Simulation summary

Calculations on the reaction Ir(CH2CHCHCH2)(Cp)* + O* → Ir(Cp)* + CH2CHCHCH2O* on Ir(211) with optB88-vdW//rev-vdW-DF2 (remark: the same calculation in rev-vdW-DF2 missed its lab check; the barrier may be far too high, as the path may not begin at the reactant's lowest pose; only an estimate, as no saddle converged) yield an activation energy relative to the separately adsorbed reactants of 2.02 eV. Calculations on the reaction N2H4* + O* → NH2NH* + OH* on Mo(110) with RPBE//rev-vdW-DF2 (remark: the barrier may be too low, as DFT didn't follow the whole path) yield an activation energy relative to the separately adsorbed reactants of 0.72 eV.